Calculated properties

ordered Ba1.5Sr0.5CuSe2 (space group P6322, hexagonal) / DFT-r2SCAN / density: 5.36 g/cm³ / energy above competing phases: 370 meV/atom / cohesive energy: 4.12 eV/atom
CoNiSi (space group Pnma, orthorhombic) / DFT-r2SCAN / volume: 10.6 Å³ per atom